r²SCAN+rVV10 run on GeTaTe₆ (space group C2/m) finished: crystal density = 7.24 g/cm3, decomposition energy ΔEd (compound minus competing phases) = 16 meV atom⁻¹, E_coh = 3.62 eV atom⁻¹, D(EF) = 0.42 per eV per atom
DFT (r2SCAN) run on Cu2InBSe4 (space group I-4) finished: crystal density = 5.74 g/cm3, decomposition energy ΔEd (compound minus competing phases) = 51 meV atom⁻¹, E_coh = 3.66 eV atom⁻¹
DFT (r2SCAN) run on Ti₂ScN₂ (space group P3̄m1) finished: crystal density = 4.64 g/cm3, decomposition energy ΔEd (compound minus competing phases) = 115 meV atom⁻¹, E_coh = 6.23 eV atom⁻¹, D(EF) = 0.53 per eV per atom
DFT (r2SCAN) run on Rh₂Ge (space group Pnma) finished: crystal density = 11.08 g/cm3, decomposition energy ΔEd (compound minus competing phases) = -38 meV atom⁻¹, E_coh = 5.39 eV atom⁻¹, D(EF) = 0.79 per eV per atom; vs measured: density = 11.4 g/cm³ (experimental, not X-ray)
r²SCAN+rVV10 run on Tl₂Eu₃ (space group P4/mbm) finished: crystal density = 8.72 g/cm3, decomposition energy ΔEd (compound minus competing phases) = 35 meV atom⁻¹, E_coh = 2.83 eV atom⁻¹, D(EF) = 1.00 per eV per atom
r²SCAN+rVV10 run on A15-type V₃Ge finished: crystal density = 7.10 g/cm3, decomposition energy ΔEd (compound minus competing phases) = -74 meV atom⁻¹, E_coh = 5.12 eV atom⁻¹, D(EF) = 1.31 per eV per atom
DFT (r2SCAN) run on Ca2CuIn3 (space group P3m1) finished: crystal density = 5.41 g/cm3, decomposition energy ΔEd (compound minus competing phases) = 86 meV atom⁻¹, E_coh = 2.95 eV atom⁻¹, D(EF) = 0.46 per eV per atom
r²SCAN+rVV10 run on Fe2P-type Pt2Ge (space group P-62m) finished: crystal density = 16.76 g/cm3, decomposition energy ΔEd (compound minus competing phases) = 48 meV atom⁻¹, E_coh = 5.80 eV atom⁻¹, D(EF) = 0.19 per eV per atom
DFT (r2SCAN) run on La2Pt2O7 (space group Fd-3m) finished: crystal density = 8.85 g/cm3, E_coh = 5.66 eV atom⁻¹
DFT (r2SCAN) run on ordered Fe₇Ga₀.₅Al₀.₅ (space group Cmmm) finished: crystal density = 7.65 g/cm3, decomposition energy ΔEd (compound minus competing phases) = 23 meV atom⁻¹, E_coh = 4.55 eV atom⁻¹, D(EF) = 0.54 per eV per atom
DFT (r2SCAN) run on Hg6Cd30O32(PO4) (space group Cm), no spin finished: crystal density = 8.56 g/cm3, E_coh = 3.00 eV atom⁻¹, D(EF) = 0.06 per eV per atom
r²SCAN+rVV10 run on Pt₃Sb₄Se₂ (space group P31m) finished: crystal density = 10.13 g/cm3, decomposition energy ΔEd (compound minus competing phases) = 126 meV atom⁻¹, E_coh = 4.26 eV atom⁻¹, D(EF) = 0.33 per eV per atom